Computed values

trigonal HfSn$_2$S$_2$Se$_4$ (space group P3m1, No. 156), N-for-S substitution (next to 3 Hf), 1 of 8 replaced
functional: HSE06+D3(BJ)
theoretical gap between filled and empty levels: 0.000 eV

tetragonal YMnPt$_6$ intermetallic (space group P4/mmm, No. 123), neutral interstitial H, vs. pure elements, 32 atoms/cell
functional: PBEsol
formation energy: 0.02 eV

Y3MnAl3Ge2 (space group P-62m), (10-10) surface, 17.9 Å film
functional: PBEsol
remark: not the ground state
magnetic moment: 0.24 μB/atom

orthorhombic Cu$_5$Zn$_6$ intermetallic (space group Immm, No. 71)
functional: PBEsol
formation energy: -0.07 eV/atom

tetragonal Ba$_9$Ga$_4$ intermetallic (space group I4/m, No. 87), (101) facet, film thickness 10.4 Å
functional: r2SCAN+SOC
remark: doubtful: it includes the strain energy of another functional's geometry
surface energy: 0.32 J/m2

(10$\bar{1}$1)-oriented rhombohedral potassium tantalum oxide KTaO$_3$ surface (space group R$\bar{3}$, No. 148), film thickness 13.6 Å
functional: PBEsol
electron affinity: 1.61 eV

CdCl2-type CoCl$_2$, nanosheet, 2-layer-thick film
functional: LDA
work function: 6.08 eV

monoclinic BiSBr (space group P2$_1$/m, No. 11), nanosheet, 1-layer slab
functional: HSE06+D3
ionization potential: 7.08 eV